When As2Sb2Se2STe3 (P-1, no. 2) is calculated with PET-OMat-S+D3(BJ) (machine-learned potential), the energy relative to the composition-weighted average of As2Sb2S3Te3 and As2Sb2Se3Te3 in their C2/m forms is 5.315 meV per atom. When Mo4FeCoB4 (P4/m, no. 83) is calculated with GGA-PBE, the magnetization M is 0.2 μB per atom. We ran r²SCAN on PtNiGeSi(010) surface (P21/m, no. 11) (7.1 Å film) (remark: doubtful: it includes the strain energy of another functional's geometry) and found that its surface energy is 1.6 J/m^2. We ran HSE06@PBE on Ta2O5(110) surface (Cmmm, no. 65) (3.7 Å film) and found that its electron affinity χ is 3.2 eV. Measurements on Ta2O5 (phase not stated) find an electron affinity of 3.3 eV. We ran r2SCANh on Al5GaP3As3 (P31m, no. 157) (remark: doubtful: it includes the strain energy of another functional's geometry) and found that its energy relative to the composition-weighted average of Ga2PAs and Al2PAs in their P3m1 forms is 4.811 meV per atom. We ran revPBE on NbC(110) surface (F-43m, no. 216) (3.4 Å film) and found that its work function φ is 4.1 eV. Experimentally, NbC (Fm-3m) has a work function of 4.02 eV (298 K). We ran PET-MAD-S 1.6 (machine-learned potential) on an Au-for-Ru substitution in RuNiSi4 (P4/mmm, no. 123) (1 in 4) and found that its substitution energy E_sub is 1.6 eV. We ran GGA-PBEsol on In4AlP2As3(100) surface (I-4m2, no. 119) (4.2 Å film) and found that its IP is 5.3 eV.